Simulation summary

With r²SCAN, we obtain for Y2Au5Si3 (Cmc21) a resistivity × MFP, worst axis of 122 ×10⁻¹⁶ Ω m².